First-principles data

According to PBEsol + Landauer transport, the L12 Al3Sc(111) / one sheet of h-BN / L12 Al3Sc(111) junction (listed from the bottom up, matched at 3:16:3 surface cells, each crystal's close-packed rows turned from the last one's by 30° then 30°, the two leads aligned, taking the sheet's zigzag rows) (remark: the same calculation in r2SCAN missed its lab check on sharp joins of pure metals; an idealized interface) has a resistance–area product (RA) of 24.2 fΩ m², a mean electron reflectivity of 93.0 % and a G/A (Landauer) of 0.03850 ×10¹⁵ S/m².